With PBEsol, we obtain for HfHgO3 in R32 (remark: doubtful: the gap is so narrow that the bands may be inverted) a m_e* of 0.10 m_e.

With PBE+D3(BJ), we obtain for a sheet of Sn5S7Se3 in Cm (1 layer) (remark: doubtful) a m_e* of 0.36 m_e.